orthorhombic ordered Mg₀.₅Cd₀.₅Se [No. 26] was studied in r2SCAN+rVV10, where its density equals 4.50 g cm⁻³, its energy relative to competing phases equals 12 meV atom⁻¹ and its crystal binding energy relative to isolated atoms equals 3.23 eV atom⁻¹.
tetragonal Fe₂ThGe₂ [No. 139] was studied in DFT (r2SCAN), where its density equals 9.12 g cm⁻³, its crystal binding energy relative to isolated atoms equals 5.03 eV atom⁻¹ and its DOS(EF) equals 0.39 per eV per atom.
Within r2SCAN+rVV10, trigonal TcNa₂I₆ [No. 162] is found to have a density of 4.51 g cm⁻³ and a crystal binding energy relative to isolated atoms of 2.71 eV atom⁻¹.
AgHgOBr [Pmma] was studied in r2SCAN+rVV10, where its density equals 7.71 g cm⁻³, its energy relative to competing phases equals 60 meV atom⁻¹ and its crystal binding energy relative to isolated atoms equals 2.44 eV atom⁻¹.
YBeO2F [Cmcm] was studied in DFT (r2SCAN), where its density equals 4.26 g cm⁻³, its energy relative to competing phases equals 198 meV atom⁻¹ and its crystal binding energy relative to isolated atoms equals 6.41 eV atom⁻¹.
Within DFT (PBE), Np3Zr3Ru4Hg2 [P4/mmm] is found to have a density of 12.27 g cm⁻³, an energy relative to competing phases of 89 meV atom⁻¹, a crystal binding energy relative to isolated atoms of 5.37 eV atom⁻¹ and a DOS(EF) of 1.42 per eV per atom.
orthorhombic Ga₃Tl [No. 59] was studied in DFT (r2SCAN), where its density equals 7.70 g cm⁻³, its energy relative to competing phases equals 66 meV atom⁻¹, its crystal binding energy relative to isolated atoms equals 2.58 eV atom⁻¹ and its DOS(EF) equals 0.35 per eV per atom.
hexagonal Co₃Si [No. 194] was studied in DFT (r2SCAN), where its density equals 8.03 g cm⁻³, its energy relative to competing phases equals 96 meV atom⁻¹, its crystal binding energy relative to isolated atoms equals 4.86 eV atom⁻¹ and its DOS(EF) equals 0.57 per eV per atom.
Within DFT (PBE), orthorhombic IrTiP [No. 62] is found to have a density of 10.68 g cm⁻³, an energy relative to competing phases of -94 meV atom⁻¹, a crystal binding energy relative to isolated atoms of 6.42 eV atom⁻¹ and a DOS(EF) of 0.24 per eV per atom.
Within r2SCAN+rVV10, Rb2AgVCl6 [C2/m] is found to have a density of 3.39 g cm⁻³, an energy relative to competing phases of 16 meV atom⁻¹ and a crystal binding energy relative to isolated atoms of 3.53 eV atom⁻¹.
Within DFT (r2SCAN), hexagonal BeOs₃Lu₂ [No. 194] is found to have a density of 15.69 g cm⁻³, an energy relative to competing phases of 30 meV atom⁻¹, a crystal binding energy relative to isolated atoms of 6.48 eV atom⁻¹ and a DOS(EF) of 0.65 per eV per atom.
Within r2SCAN+rVV10, Na2CdS2 [Pbcn] is found to have a density of 3.16 g cm⁻³, an energy relative to competing phases of 30 meV atom⁻¹ and a crystal binding energy relative to isolated atoms of 3.03 eV atom⁻¹.
monoclinic TiMgLu₂O₆ [No. 12] was studied in DFT (r2SCAN), where its density equals 8.00 g cm⁻³, its energy relative to competing phases equals 90 meV atom⁻¹ and its crystal binding energy relative to isolated atoms equals 6.68 eV atom⁻¹.
Within DFT (PBE), cubic HgNa₃ [No. 225] is found to have a density of 3.85 g cm⁻³, an energy relative to competing phases of 12 meV atom⁻¹, a crystal binding energy relative to isolated atoms of 1.01 eV atom⁻¹ and a DOS(EF) of 0.42 per eV per atom. In experiments on HgNa3 (α, Na3As type, P63/mmc), the density is 3.56 g/cm³ (307 K, X-ray density from lattice parameters).
Within DFT (r2SCAN), MnGeF8 [Imm2] is found to have a density of 4.14 g cm⁻³, an energy relative to competing phases of 20 meV atom⁻¹ and a crystal binding energy relative to isolated atoms of 3.94 eV atom⁻¹.
Lu2CuO4 [Cmce] was studied in DFT (r2SCAN), where its density equals 9.47 g cm⁻³ and its crystal binding energy relative to isolated atoms equals 6.36 eV atom⁻¹.